β-Si3N4(0001) with 6.0 NH2 and 6.0 NH per nm², Cl atom (bonded to Hf; accepting an H bond from N; one of 3 alike) of intact adsorbed HfCl4, coverage 0.67 per nm²; r2SCAN+rVV10; bonded Cl–Hf distance 2.36 angstrom; d(H···A) of the H-bond accepted from N 2.59 angstrom; height z (z = 0 at the top heavy atom of the adsorbate-free surface) 2.1 angstrom
OH-terminated α-cristobalite SiO₂(101) bearing 4.9 single Si–OH groups per square nanometer, Cl atom (in C4H9Cl2HfO; bonded to Hf; one of 2 alike) of the adsorbed product of the step O-HfCl3* + tBuOH → O-HfCl2(OtBu)* + HCl (earlier: HfCl4 binds at O-H and loses Cl as HCl), coverage 0.61 per nm²; r2SCAN+rVV10 (remark: the product may have lower forms); bonded Cl–Hf distance 2.35 angstrom; height z (z = 0 at the top heavy atom of the adsorbate-free surface) 2.9 angstrom
aminated monoclinic HfO2(001), with 3.8 bridging NH2 and 3.8 bridging OH per nm², Cl atom (bonded to Hf of the surface; accepting an H bond from N, accepting an H bond from O) of reacted SiMe3Cl (split into C3H9Si (on N) and Cl (on Hf)), coverage 0.95 per nm²; r2SCAN+rVV10 (remark: the surface is metastable, as it has a lower form; other products may be lower); Cl–Hf bond length to the surface 2.61 angstrom; d(H···A) of the H-bond accepted from O 2.20 angstrom; d(H···A) of the H-bond accepted from N 2.39 angstrom; height z (z = 0 at the top heavy atom of the adsorbate-free surface) 1.1 angstrom
bare Ir(111) surface, Cl atom (bonded to Hf) of intact adsorbed HfCl4, coverage 0.98 per nm²; r2SCAN+rVV10; bonded Cl–Hf distance 2.33 angstrom; height z (z = 0 at the top heavy atom of the adsorbate-free surface) 4.0 angstrom
Si(100)-(2×1):H with H–Si–Si–H dimers, Cl atom (in Cl3Hf; bonded to Hf; one of 3 alike) of the adsorbed product of the step Si-H* + HfCl4 → Si-HfCl3* + HCl, coverage 0.85 per nm²; r2SCAN+rVV10 (remark: the product may have lower forms); bonded Cl–Hf distance 2.30 angstrom; height z (z = 0 at the top heavy atom of the adsorbate-free surface) 3.0 angstrom
bare Mo(110) surface, Cl atom (in Cl3Hf; bonded to Hf) of the adsorbed product of the step HfCl4 → HfCl3* + Cl*, coverage 0.89 per nm²; r2SCAN+rVV10 (remark: the product may have lower forms); bonded Cl–Hf distance 2.34 angstrom; height z (z = 0 at the top heavy atom of the adsorbate-free surface) 4.0 angstrom